Calculated properties

Q: What does optB88-vdW//rev-vdW-DF2 give for the reaction EtCpH* → (EtCp)* + H* on Al/Ru-terminated RuAl(110) (EtCpH: 1-ethylcyclopentadiene) (remark: not checked against measurements)?
A: The ΔE$_{rxn}$ (species adsorbed separately) is -0.29 eV.

Task: estimate the optB88-vdW//rev-vdW-DF2 result for the reaction SiH2Cl2* → SiHCl2* + H* on Ni-terminated δ-Ni2Si(100) (axes b < a < c) precovered with 5.7 CO per nm² (1.05 nm² cell) (remark: not checked against measurements; the layer rearranges into a higher form than its reference, and a lower one may exist; an adsorbed state may be short-lived).
Answer: ΔE$_{rxn}$ (species adsorbed separately) -0.07 eV

Task: estimate the r²SCAN+rVV10//rev-vdW-DF2 result for ring cleavage of surface-bound cyclo[CCCH$_2$CH$_2$CH(O)CCHCH] to give the open-chain species CHCHCCH(O)CH$_2$CH$_2$CC* on Ir(100) (remark: not checked against measurements).
Answer: ΔE$_{rxn}$ (species adsorbed separately) -1.03 eV

Q: What does optB88-vdW//rev-vdW-DF2 give for CH$_3$CH$_2$OH* → CH$_3$CHOH* + H* on Ru(0001) precovered with 11.8 F/nm² (supercell area of 1.02 nm²) (remark: not checked against measurements; includes a transfer of charge that depends on the cell, and is probably overstated)?
A: The ΔE$_{rxn}$ (species adsorbed separately) is 0.43 eV.

Task: estimate the optB88-vdW//rev-vdW-DF2 result for the reaction Si3H8* → SiH3SiHSiH3* + H* on Co/Si-terminated CoSi(100) precovered with 1.3 iPr-amd per nm² (1.56 nm² cell, iPr-amd: N,N'-diisopropylacetamidinate) (remark: not checked against measurements; an adsorbate has partly split; an adsorbed state may be short-lived; it may split as it lands).
Answer: ΔE$_{rxn}$ (species adsorbed separately) 0.20 eV

Task: estimate the RPBE//r²SCAN+rVV10 result for the etch step (*Ge)(*Si)(*SiF)GeF + F2(g) → (*Ge)(*SiF)GeF2 + *SiF (F2 breaking the Ge-Si back bond) on Si0.5Ge0.5(100)-(2×1), with one F on each dimer atom (at the Ge that starts bonded to F at 1.75, Si at 2.40, Si at 2.47 and Ge at 2.44 Å, whose 2.40 Å bond breaks, 1.22 nm² cell) (remark: not checked against measurements; one random arrangement of the alloy).
Answer: energy of reaction (infinitely separated reactants to product) -5.50 eV

Q: What does r²SCAN+rVV10//rev-vdW-DF2 give for the reaction CC(O)CHC(CF2)O* → CC(O)CHC(CF)O* + F* on Al/Cu-terminated η2-CuAl(001) (axes b < c < a) (remark: not checked against measurements; the surface itself rearranges)?
A: The ΔE$_{rxn}$ (species adsorbed separately) is -1.69 eV.

Q: What does RPBE//rev-vdW-DF2 give for the SiF$_2$N(CH$_3$)$_2$* fragmentation step giving N(CH$_3$)$_2$* + SiF$_2$* on a Ti$_5$Si$_3$(0001) slab with an Si/Ti mixed termination (remark: not checked against measurements; the program warned about an electronic state)?
A: The ΔE$_{rxn}$ (species adsorbed separately) is 0.35 eV.

Task: estimate the rev-vdW-DF2 result for the reaction Zn(C2H5)2* → Zn(C2H5)* + C2H5* on W(110) (remark: this method puts whole depositions too far uphill).
Answer: ΔE$_{rxn}$ (species adsorbed separately) -0.83 eV

Task: estimate the r²SCAN+rVV10//rev-vdW-DF2 result for the reaction Si2H6* → 2 SiH3* on Rh(111) precovered with 1.3 hfac per nm² (1.57 nm² cell, hfac: hexafluoroacetylacetonate) (remark: not checked against measurements; it may split as it lands; the slab's lower magnetic state isn't used).
Answer: ΔE$_{rxn}$ (species adsorbed separately) -5.39 eV

Q: What does rev-vdW-DF2 give for bond scission in adsorbed SiCl$_2$I$_2$ yielding SiClI$_2$* + Cl* on the Ni/Si termination of NiSi(010) (Miller indices for b < a < c) (remark: not checked against measurements)?
A: The ΔE$_{rxn}$ (species adsorbed separately) is -1.35 eV.

Q: What does r²SCAN on r²SCAN+rVV10 geometries give for the reaction Zr-O + HBr → Zr-Br + H-O of one molecule with one Zr-O bond in vitreous ZrO$_2$ (local geometry of one site selected for a low transition state: Zr–O 1.96 Å, Zr–O–Zr 146°, 6 O nearest neighbours at the attacked Zr, 2 Zr at the leaving O) (remark: the same calculation in r2SCAN+rVV10 missed its lab check on reaction energies; a learned potential made the glass; other bonds change too; the search is unsure in glasses with a metal)?
A: The reaction energy relative to the gas-phase molecule and the pristine glass (negative = exothermic) is 0.51 eV.

Q: What does rev-vdW-DF2 give for the reaction Hf(N(CH3)2)3(NH)* → Hf(N(CH3)2)2(NH)* + N(CH3)2* on Hf/N-terminated HfN(100) (remark: this method puts whole depositions too far uphill)?
A: The ΔE$_{rxn}$ (species adsorbed separately) is 0.49 eV.

Task: estimate the RPBE//rev-vdW-DF2 result for the elementary step SiCl$_4$* → SiCl$_3$* + Cl* on the Si-terminated (110) surface of Mo$_3$Si at a preadsorbed Si coverage of 5.9 nm⁻² (supercell area of 1.35 nm²) (remark: not checked against measurements).
Answer: ΔE$_{rxn}$ (species adsorbed separately) 0.51 eV

Task: estimate the r²SCAN+rVV10 result for the reaction O-H* + O-GeBr3* → (O)2GeBr2* + HBr (later ligand exchange; following O-H* + GeBr4 → O-GeBr3* + HBr; the grafted Ge is bonded to one O of the surface) on SiO$_2$ (amorphous, OH coverage 4.1 nm⁻²) (cell area 1.45 nm²) (remark: not checked against measurements; one patch of a glass that a learned potential made).
Answer: energy of reaction including desorption of the gaseous product 0.97 eV, surface reaction energy before desorption of the gaseous product 0.72 eV and desorption energy of the gaseous byproduct 0.25 eV

Q: What does RPBE//rev-vdW-DF2 give for the reaction Al(N(CH3)2)2* → Al(N(CH3)2)* + N(CH3)2* on Al-terminated Ni2Al3(10-11) (remark: this method puts whole depositions too far uphill)?
A: The ΔE$_{rxn}$ (species adsorbed separately) is -0.24 eV.

Task: estimate the RPBE//rev-vdW-DF2 result for the surface reaction CH$_3$CH$_2$OH_ads → CH$_3$CH$_2$O_ads + H_ads on Mo(110) with 4.5 × 10¹⁴ cm⁻² of preadsorbed N(CH$_3$)$_2$ (supercell area of 1.12 nm²) (remark: not checked against measurements; the layer rearranges into a higher form than its reference, and a lower one may exist).
Answer: ΔE$_{rxn}$ (species adsorbed separately) -0.82 eV

Task: estimate the rev-vdW-DF2 on r²SCAN+rVV10 geometries result for the reaction Si-O + H2S → Si-SH + H-O of one molecule with one Si-O bond in organosilicate glass (SiCOH) with CH2 as a quarter of its bridges (modelled as Si32C16O48H32) (at one 1.63 Å bond picked as typical, with the attacked Si bonded to 4 O, and the leaving O to 2 Si at an angle of 144° to the bond) (remark: the same calculation in r2SCAN+rVV10 missed its lab check on reaction energies; the glass is a bond-switching model).
Answer: reaction energy relative to the gas-phase molecule and the pristine glass (negative = exothermic) 1.81 eV

Task: estimate the r²SCAN+rVV10 result for the etch step *Al + *NH2 + HCl(g) → *Al-Cl + NH3(g) (HCl turning NH2 into NH3; once the site has reacted with 1 HCl) on (10$\bar{1}$0) surface of AlN with one OH bonded to each outermost aluminum atom and one H to each outermost nitrogen atom (cell area 0.93 nm²) (remark: not checked against measurements; other bonds change too; the surface is metastable, as it has a lower form).
Answer: energy of the separated products relative to the separated reactants for the best site found -0.21 eV

Task: estimate the r²SCAN+rVV10//rev-vdW-DF2 result for the reaction CuI* + Al* → AlI* + Cu* on Al-terminated θ-CuAl2(001) precovered with 15.7 Al per nm² (1.46 nm² cell) (remark: this method puts whole depositions too far uphill; the surface itself rearranges; it may split as it lands; an adsorbed state may be short-lived).
Answer: ΔE$_{rxn}$ (species adsorbed separately) -0.11 eV

Task: estimate the RPBE//rev-vdW-DF2 result for the reaction Al(acac)Cl* → Al(acac)* + Cl* on Al-terminated NiAl(100) (acac: acetylacetonate) (remark: this method puts whole depositions too far uphill).
Answer: ΔE$_{rxn}$ (species adsorbed separately) 0.53 eV

Q: What does rev-vdW-DF2 give for the surface reaction Zr(CH$_3$)$_2$* → Zr(CH$_2$)(CH$_3$)* + H* on aluminum-terminated D023-ZrAl$_3$(110) (remark: this method puts whole depositions too far uphill)?
A: The ΔE$_{rxn}$ (species adsorbed separately) is 0.09 eV.

Q: What does rev-vdW-DF2//r²SCAN+rVV10 give for the etch step *TaF3 + *F → TaF4(g) (the Ta is an adatom, and takes F from the terrace) on Ta(110) with a terrace F coverage of 3.3 nm⁻² (1.23 nm² supercell) (remark: not checked against measurements; the initial surface has a lower form; the open-shell product is less sure)?
A: The reaction energy with the separated products as the final state is 3.14 eV.

Task: estimate the optB88-vdW//rev-vdW-DF2 result for SiH$_3$CH$_3$* → CH$_3$* + SiH$_3$* over CsCl-type RuSi(110) terminated by Ru and Si, Si precoverage 14.4 nm⁻² (supercell area of 0.97 nm²) (remark: not checked against measurements; the surface itself rearranges; the layer rearranges into a higher form than its reference, and a lower one may exist).
Answer: ΔE$_{rxn}$ (species adsorbed separately) -0.54 eV

Task: estimate the r²SCAN+rVV10//rev-vdW-DF2 result for the reaction Co(tmeda)Cl* → CoCl* + tmeda* on Co/Si-terminated CoSi2(110) (tmeda: tetramethylethylenediamine) (remark: this method puts whole depositions too far uphill).
Answer: ΔE$_{rxn}$ (species adsorbed separately) -0.67 eV

Task: estimate the HSE06-D3(BJ)//r²SCAN+rVV10 result for the etch step F(g) → F (on the site's own Ge), with none of the surface's bonds parted (the first reaction of F• near the Ge-Ge back bond of (*Ge)3GeCl) on Ge(111) with a monolayer of Cl (one on each outermost Ge atom) (cell area 1.25 nm²) (remark: not checked against measurements; a state is metallic, and so sensitive to the k-mesh; its electronic state is in doubt).
Answer: energy of reaction (infinitely separated reactants to product) -2.11 eV

Q: What does RPBE//rev-vdW-DF2 give for the reaction Sc(N(CH3)2)3* → Sc(N(CH3)2)2* + N(CH3)2* on Sc/Si-terminated ScSi(010) (axes c < a < b) (remark: this method puts whole depositions too far uphill)?
A: The ΔE$_{rxn}$ (species adsorbed separately) is 0.58 eV.

Q: What does rev-vdW-DF2 give for the reaction MoH2Cp2* + H* → MoHCp2* + H2* on Mo/N-terminated β-Mo2N(001) (remark: this method puts whole depositions too far uphill; an adsorbate's ring lies on the surface, and has nearly left its metal)?
A: The ΔE$_{rxn}$ (species adsorbed separately) is 0.61 eV.

Q: What does PBE0-D3(BJ) on r²SCAN+rVV10 geometries give for the reaction Ge-Se + H2S → Ge-SH + H-Se of one molecule with one Ge-Se bond in vitreous GeSe$_2$ (3 typical bonds, averaged) (remark: the same calculation in r2SCAN+rVV10 missed its lab check on reaction energies; a learned potential made the glass; at some sites it includes a lasting rearrangement of the glass)?
A: The reaction energy relative to the gas-phase molecule and the pristine glass (negative = exothermic) is 0.36 eV.

Task: estimate the r²SCAN+rVV10//rev-vdW-DF2 result for the reaction NiO(iPr-dad)* → Ni(iPr-dad)* + O* on Ni(111) (iPr-dad: 1,4-diisopropyl-1,4-diazabutadiene) (remark: this method puts whole depositions too far uphill; its magnetic state may differ from rev-vdW-DF2's).
Answer: ΔE$_{rxn}$ (species adsorbed separately) 0.41 eV

Task: estimate the ωB97M-V//r²SCAN+rVV10 result for the ligand transfer F* + AlCl(CH3)2 → CH3* + AlFCl(CH3), which hands CH3 to a top Sc atom (originally bonded to 5 F; already with 1 CH3 in place of as many F) on ScF$_3$(100) slab at its fivefold-coordinated site (1.62 nm² supercell) (remark: not checked against measurements; other bonds change too; the product has a lower form).
Answer: energy change of reaction, separated reactants to products after desorption 1.85 eV and desorption energy of the product molecule 2.25 eV

Task: estimate the HSE06-D3(BJ)//r²SCAN+rVV10 result for the etch step Cl2(g) → Cl (on 1 La) + Cl (on 2 La and 1 O) (Cl2 breaking its Cl-Cl bond) on bare hexagonal La$_2$O$_3$(0001) (cell area 1.20 nm²) (remark: not checked against measurements; the molecule's bond ends only stretched, and its full parting wasn't followed).
Answer: energy of reaction (infinitely separated reactants to product) -1.17 eV